Computed values

DFT (LDA) gives SnO₂ (C2/m) a ΔE_f of -1.8 eV per atom. Experimentally, SnO2 (tetragonal, P42/mnm) has a formation enthalpy of -580.7 kJ/mol (298 K).